| Compound | System | Method | Remark | Result |
|---|---|---|---|---|
| gaseous Mn(OH)(acac) | name: (acetylacetonato)(hydroxo)manganese | G0W0@ωB97X-D3(BJ)//ωB97X-D3(BJ) | not checked against measurements | binding energy of occupied level 7 (counted from the highest, with levels of like energy grouped) 10.6 eV; binding energy of occupied level 8 (counted from the highest, with levels of like energy grouped) 11.0 eV; binding energy of occupied level 9 (counted from the highest, with levels of like energy grouped) 11.4 eV; binding energy of occupied level 10 (counted from the highest, with levels of like energy grouped) 11.5 eV; binding energy of occupied level 11 (counted from the highest, with levels of like energy grouped) 11.7 eV; binding energy of occupied level 12 (counted from the highest, with levels of like energy grouped) 12.2 eV |
| gaseous InCl(NEt2) | name: chloro(diethylamido)indium | G0W0@ωB97X-D3(BJ)//ωB97X-D3(BJ) | not checked against measurements | binding energy of occupied level 7 (counted from the highest, with levels of like energy grouped) 12.5 eV; binding energy of occupied level 8 (counted from the highest, with levels of like energy grouped) 12.9 eV; binding energy of occupied level 9 (counted from the highest, with levels of like energy grouped) 12.9 eV; binding energy of occupied level 10 (counted from the highest, with levels of like energy grouped) 13.6 eV; binding energy of occupied level 11 (counted from the highest, with levels of like energy grouped) 13.6 eV; binding energy of occupied level 12 (counted from the highest, with levels of like energy grouped) 13.9 eV |
| gaseous GaH(OH) | name: hydrido(hydroxo)gallium | G0W0@ωB97X-D3(BJ)//ωB97X-D3(BJ) | not checked against measurements | binding energy of occupied level 7 (counted from the highest, with levels of like energy grouped) 16.8 eV; binding energy of occupied level 8 (counted from the highest, with levels of like energy grouped) 26.6 eV; binding energy of occupied level 9 (counted from the highest, with levels of like energy grouped) 30.4 eV |
| gaseous IrCp(CO)(CNMe) | name: carbonyl(cyclopentadienyl)(methyl isocyanide)iridium | G0W0@ωB97X-D3(BJ)//ωB97X-D3(BJ) | not checked against measurements | binding energy of occupied level 7 (counted from the highest, with levels of like energy grouped) 12.6 eV; binding energy of occupied level 8 (counted from the highest, with levels of like energy grouped) 13.2 eV; binding energy of occupied level 9 (counted from the highest, with levels of like energy grouped) 13.6 eV; binding energy of occupied level 10 (counted from the highest, with levels of like energy grouped) 14.1 eV; binding energy of occupied level 11 (counted from the highest, with levels of like energy grouped) 14.4 eV; binding energy of occupied level 12 (counted from the highest, with levels of like energy grouped) 15.2 eV |
| gaseous InMe2(NH3) | name: amminedimethylindium | G0W0@ωB97X-D3(BJ)//ωB97X-D3(BJ) | not checked against measurements | binding energy of occupied level 7 (counted from the highest, with levels of like energy grouped) 13.3 eV; binding energy of occupied level 8 (counted from the highest, with levels of like energy grouped) 13.6 eV; binding energy of occupied level 9 (counted from the highest, with levels of like energy grouped) 17.9 eV; binding energy of occupied level 10 (counted from the highest, with levels of like energy grouped) 20.9 eV; binding energy of occupied level 11 (counted from the highest, with levels of like energy grouped) 22.9 eV; binding energy of occupied level 12 (counted from the highest, with levels of like energy grouped) 23.0 eV |
| gaseous CFClBr2 | name: dibromochlorofluoromethane | G0W0@ωB97X-D3(BJ)//ωB97X-D3(BJ) | - | binding energy of occupied level 7 (counted from the highest, with levels of like energy grouped) 14.4 eV; binding energy of occupied level 8 (counted from the highest, with levels of like energy grouped) 14.5 eV; binding energy of occupied level 9 (counted from the highest, with levels of like energy grouped) 18.0 eV; binding energy of occupied level 10 (counted from the highest, with levels of like energy grouped) 18.2 eV |
| gaseous SbFCl | name: chlorofluoroantimony | G0W0@ωB97X-D3(BJ)//ωB97X-D3(BJ) | not checked against measurements | binding energy of occupied level 7 (counted from the highest, with levels of like energy grouped) 14.7 eV; binding energy of occupied level 8 (counted from the highest, with levels of like energy grouped) 14.7 eV; binding energy of occupied level 9 (counted from the highest, with levels of like energy grouped) 15.0 eV; binding energy of occupied level 10 (counted from the highest, with levels of like energy grouped) 15.0 eV; binding energy of occupied level 11 (counted from the highest, with levels of like energy grouped) 18.2 eV; binding energy of occupied level 12 (counted from the highest, with levels of like energy grouped) 18.8 eV |
| gaseous ZrCl2(NMe2)2 | name: dichlorobis(dimethylamido)zirconium | G0W0@ωB97X-D3(BJ)//ωB97X-D3(BJ) | not checked against measurements | binding energy of occupied level 7 (counted from the highest, with levels of like energy grouped) 11.9 eV; binding energy of occupied level 8 (counted from the highest, with levels of like energy grouped) 12.1 eV; binding energy of occupied level 9 (counted from the highest, with levels of like energy grouped) 12.4 eV; binding energy of occupied level 10 (counted from the highest, with levels of like energy grouped) 13.6 eV; binding energy of occupied level 11 (counted from the highest, with levels of like energy grouped) 14.3 eV; binding energy of occupied level 12 (counted from the highest, with levels of like energy grouped) 15.5 eV |
| gaseous TaCl2I | name: dichloroiodotantalum | G0W0@ωB97X-D3(BJ)//ωB97X-D3(BJ) | not checked against measurements; a ground state's spin is unsure | binding energy of occupied level 7 (counted from the highest, with levels of like energy grouped) 12.9 eV; binding energy of occupied level 8 (counted from the highest, with levels of like energy grouped) 13.5 eV; binding energy of occupied level 9 (counted from the highest, with levels of like energy grouped) 14.4 eV; binding energy of occupied level 10 (counted from the highest, with levels of like energy grouped) 20.9 eV; binding energy of occupied level 11 (counted from the highest, with levels of like energy grouped) 25.2 eV |
| gaseous RhCp(NH3) | name: ammine(cyclopentadienyl)rhodium | G0W0@ωB97X-D3(BJ)//ωB97X-D3(BJ) | not checked against measurements | binding energy of occupied level 7 (counted from the highest, with levels of like energy grouped) 8.5 eV; binding energy of occupied level 8 (counted from the highest, with levels of like energy grouped) 9.4 eV; binding energy of occupied level 9 (counted from the highest, with levels of like energy grouped) 9.7 eV; binding energy of occupied level 10 (counted from the highest, with levels of like energy grouped) 12.2 eV; binding energy of occupied level 11 (counted from the highest, with levels of like energy grouped) 12.4 eV; binding energy of occupied level 12 (counted from the highest, with levels of like energy grouped) 13.0 eV |
| gaseous TaI3 | name: tantalum triiodide | G0W0@ωB97X-D3(BJ)//ωB97X-D3(BJ) | not checked against measurements; a ground state's spin is unsure | binding energy of occupied level 7 (counted from the highest, with levels of like energy grouped) 10.7 eV; binding energy of occupied level 8 (counted from the highest, with levels of like energy grouped) 11.3 eV; binding energy of occupied level 9 (counted from the highest, with levels of like energy grouped) 12.5 eV; binding energy of occupied level 10 (counted from the highest, with levels of like energy grouped) 20.9 eV; binding energy of occupied level 11 (counted from the highest, with levels of like energy grouped) 21.4 eV |
| gaseous YH(NEtMe)2 | name: bis(ethylmethylamido)hydridoyttrium | G0W0@ωB97X-D3(BJ)//ωB97X-D3(BJ) | not checked against measurements | binding energy of occupied level 7 (counted from the highest, with levels of like energy grouped) 12.6 eV; binding energy of occupied level 8 (counted from the highest, with levels of like energy grouped) 12.9 eV; binding energy of occupied level 9 (counted from the highest, with levels of like energy grouped) 13.3 eV; binding energy of occupied level 10 (counted from the highest, with levels of like energy grouped) 13.8 eV; binding energy of occupied level 11 (counted from the highest, with levels of like energy grouped) 14.4 eV; binding energy of occupied level 12 (counted from the highest, with levels of like energy grouped) 14.5 eV |
| gaseous MnBr(CO)3 | name: bromotricarbonylmanganese | G0W0@ωB97X-D3(BJ)//ωB97X-D3(BJ) | not checked against measurements | binding energy of occupied level 7 (counted from the highest, with levels of like energy grouped) 17.2 eV; binding energy of occupied level 8 (counted from the highest, with levels of like energy grouped) 19.4 eV; binding energy of occupied level 9 (counted from the highest, with levels of like energy grouped) 20.0 eV; binding energy of occupied level 10 (counted from the highest, with levels of like energy grouped) 23.4 eV; binding energy of occupied level 11 (counted from the highest, with levels of like energy grouped) 35.4 eV |
| gaseous Ni(CO)2(py) | name: dicarbonyl(pyridine)nickel | G0W0@ωB97X-D3(BJ)//ωB97X-D3(BJ) | not checked against measurements | binding energy of occupied level 7 (counted from the highest, with levels of like energy grouped) 11.9 eV; binding energy of occupied level 8 (counted from the highest, with levels of like energy grouped) 13.7 eV; binding energy of occupied level 9 (counted from the highest, with levels of like energy grouped) 13.8 eV; binding energy of occupied level 10 (counted from the highest, with levels of like energy grouped) 14.5 eV; binding energy of occupied level 11 (counted from the highest, with levels of like energy grouped) 14.6 eV; binding energy of occupied level 12 (counted from the highest, with levels of like energy grouped) 14.8 eV |
| gaseous VCl3(NiPr2) | name: trichloro(diisopropylamido)vanadium | G0W0@ωB97X-D3(BJ)//ωB97X-D3(BJ) | not checked against measurements | binding energy of occupied level 7 (counted from the highest, with levels of like energy grouped) 11.8 eV; binding energy of occupied level 8 (counted from the highest, with levels of like energy grouped) 12.1 eV; binding energy of occupied level 9 (counted from the highest, with levels of like energy grouped) 12.2 eV; binding energy of occupied level 10 (counted from the highest, with levels of like energy grouped) 12.4 eV; binding energy of occupied level 11 (counted from the highest, with levels of like energy grouped) 12.7 eV; binding energy of occupied level 12 (counted from the highest, with levels of like energy grouped) 12.7 eV |
| gaseous NiH2 | name: nickel dihydride | G0W0@ωB97X-D3(BJ)//ωB97X-D3(BJ) | not checked against measurements; a ground state's spin is unsure | binding energy of occupied level 7 (counted from the highest, with levels of like energy grouped) 12.6 eV; binding energy of occupied level 8 (counted from the highest, with levels of like energy grouped) 13.2 eV; binding energy of occupied level 9 (counted from the highest, with levels of like energy grouped) 13.9 eV; binding energy of occupied level 10 (counted from the highest, with levels of like energy grouped) 14.6 eV |
| gaseous MoCl(NH2) | name: amidochloromolybdenum | G0W0@ωB97X-D3(BJ)//ωB97X-D3(BJ) | not checked against measurements | binding energy of occupied level 7 (counted from the highest, with levels of like energy grouped) 11.3 eV; binding energy of occupied level 8 (counted from the highest, with levels of like energy grouped) 11.7 eV; binding energy of occupied level 9 (counted from the highest, with levels of like energy grouped) 12.0 eV; binding energy of occupied level 10 (counted from the highest, with levels of like energy grouped) 12.2 eV; binding energy of occupied level 11 (counted from the highest, with levels of like energy grouped) 13.9 eV; binding energy of occupied level 12 (counted from the highest, with levels of like energy grouped) 14.3 eV |
| gaseous SiH(NMe2)2 | name: bis(dimethylamido)hydridosilicon | G0W0@ωB97X-D3(BJ)//ωB97X-D3(BJ) | not checked against measurements | binding energy of occupied level 7 (counted from the highest, with levels of like energy grouped) 12.3 eV; binding energy of occupied level 8 (counted from the highest, with levels of like energy grouped) 12.4 eV; binding energy of occupied level 9 (counted from the highest, with levels of like energy grouped) 13.2 eV; binding energy of occupied level 10 (counted from the highest, with levels of like energy grouped) 13.9 eV; binding energy of occupied level 11 (counted from the highest, with levels of like energy grouped) 14.1 eV; binding energy of occupied level 12 (counted from the highest, with levels of like energy grouped) 15.1 eV |
| gaseous BCl2(NMe3) | name: dichloro(trimethylamine)boron | G0W0@ωB97X-D3(BJ)//ωB97X-D3(BJ) | not checked against measurements | binding energy of occupied level 7 (counted from the highest, with levels of like energy grouped) 12.9 eV; binding energy of occupied level 8 (counted from the highest, with levels of like energy grouped) 13.1 eV; binding energy of occupied level 9 (counted from the highest, with levels of like energy grouped) 13.2 eV; binding energy of occupied level 10 (counted from the highest, with levels of like energy grouped) 14.2 eV; binding energy of occupied level 11 (counted from the highest, with levels of like energy grouped) 14.5 eV; binding energy of occupied level 12 (counted from the highest, with levels of like energy grouped) 15.3 eV |
| gaseous TaHF4 | name: tetrafluorohydridotantalum | G0W0@ωB97X-D3(BJ)//ωB97X-D3(BJ) | not checked against measurements | binding energy of occupied level 7 (counted from the highest, with levels of like energy grouped) 17.3 eV; binding energy of occupied level 8 (counted from the highest, with levels of like energy grouped) 17.6 eV; binding energy of occupied level 9 (counted from the highest, with levels of like energy grouped) 17.7 eV; binding energy of occupied level 10 (counted from the highest, with levels of like energy grouped) 18.1 eV; binding energy of occupied level 11 (counted from the highest, with levels of like energy grouped) 36.3 eV; binding energy of occupied level 12 (counted from the highest, with levels of like energy grouped) 37.3 eV |
| gaseous SiF2(SH) | name: difluoro(sulfanyl)silicon | G0W0@ωB97X-D3(BJ)//ωB97X-D3(BJ) | not checked against measurements | binding energy of occupied level 7 (counted from the highest, with levels of like energy grouped) 15.0 eV; binding energy of occupied level 8 (counted from the highest, with levels of like energy grouped) 15.8 eV; binding energy of occupied level 9 (counted from the highest, with levels of like energy grouped) 16.2 eV; binding energy of occupied level 10 (counted from the highest, with levels of like energy grouped) 16.8 eV; binding energy of occupied level 11 (counted from the highest, with levels of like energy grouped) 17.0 eV; binding energy of occupied level 12 (counted from the highest, with levels of like energy grouped) 17.0 eV |
| gaseous Si(OH)(OtBu)3 | name: tris(tert-butoxy)(hydroxy)silane | G0W0@ωB97X-D3(BJ)//ωB97X-D3(BJ) | - | binding energy of occupied level 7 (counted from the highest, with levels of like energy grouped) 12.5 eV; binding energy of occupied level 8 (counted from the highest, with levels of like energy grouped) 12.7 eV; binding energy of occupied level 9 (counted from the highest, with levels of like energy grouped) 13.0 eV; binding energy of occupied level 10 (counted from the highest, with levels of like energy grouped) 13.2 eV; binding energy of occupied level 11 (counted from the highest, with levels of like energy grouped) 13.5 eV; binding energy of occupied level 12 (counted from the highest, with levels of like energy grouped) 13.9 eV |
| gaseous n-C4H10 | name: butane | G0W0@ωB97X-D3(BJ)//ωB97X-D3(BJ) | - | binding energy of occupied level 7 (counted from the highest, with levels of like energy grouped) 14.8 eV; binding energy of occupied level 8 (counted from the highest, with levels of like energy grouped) 16.2 eV; binding energy of occupied level 9 (counted from the highest, with levels of like energy grouped) 19.4 eV |
| gaseous WCl5(OH2) | name: aquapentachlorotungsten | G0W0@ωB97X-D3(BJ)//ωB97X-D3(BJ) | not checked against measurements | binding energy of occupied level 7 (counted from the highest, with levels of like energy grouped) 12.9 eV; binding energy of occupied level 8 (counted from the highest, with levels of like energy grouped) 13.0 eV; binding energy of occupied level 9 (counted from the highest, with levels of like energy grouped) 13.1 eV; binding energy of occupied level 10 (counted from the highest, with levels of like energy grouped) 13.4 eV; binding energy of occupied level 11 (counted from the highest, with levels of like energy grouped) 13.8 eV; binding energy of occupied level 12 (counted from the highest, with levels of like energy grouped) 13.8 eV |
| gaseous FeBr(CO)4 | name: bromotetracarbonyliron | G0W0@ωB97X-D3(BJ)//ωB97X-D3(BJ) | not checked against measurements | binding energy of occupied level 7 (counted from the highest, with levels of like energy grouped) 9.8 eV; binding energy of occupied level 8 (counted from the highest, with levels of like energy grouped) 9.9 eV; binding energy of occupied level 9 (counted from the highest, with levels of like energy grouped) 10.1 eV; binding energy of occupied level 10 (counted from the highest, with levels of like energy grouped) 10.4 eV; binding energy of occupied level 11 (counted from the highest, with levels of like energy grouped) 10.5 eV; binding energy of occupied level 12 (counted from the highest, with levels of like energy grouped) 10.7 eV |
| gaseous Sn(NH2) | name: amidotin | G0W0@ωB97X-D3(BJ)//ωB97X-D3(BJ) | not checked against measurements | binding energy of occupied level 7 (counted from the highest, with levels of like energy grouped) 16.2 eV; binding energy of occupied level 8 (counted from the highest, with levels of like energy grouped) 25.9 eV |